DFT results

formula	functional	remark	result
volume diffusion of Te in fcc Rh	DFT (PBEsol)	the same calculation in r2SCAN missed its lab check	overall diffusion activation energy (migration plus any defect formation) 3.51 eV
intergranular diffusion of S along the Σ5 (001) twist grain boundary of fcc Cu	DFT (r2SCAN)	this method missed its lab check; may depend on the cell's width	sum of migration energy along [310] and any defect formation energy 0.68 eV; sum of migration energy along [-130] and any defect formation energy 0.68 eV; activation energy in the easiest direction minus the bulk value -0.79 eV; ΔQ + E_seg for the direction of lowest activation energy, with ΔQ = Q_gb − Q_bulk -1.49 eV